formula, case, method, remark, Si-H distance in the transition state (breaking bond) [Å], magnitude of the transition state's imaginary frequency (rigid slab) [cm-1], net Bader charge on the adsorbate in the transition state [e], zero-point correction to the forward barrier [eV]
"SiH3(ads) → SiH2(ads) + H(ads) on Si-terminated IrSi(011), axes b < a < c, at an Si precoverage of 15.3 nm⁻²", surface cell area 1.57 nm², rev-vdW-DF2, the layer is metastable, 1.90, 537, -0.32, -0.10
H–Si bond scission of SiH* to H* + Si* over Ir(100), -, rev-vdW-DF2, -, 1.56, 842, 0.82, -0.06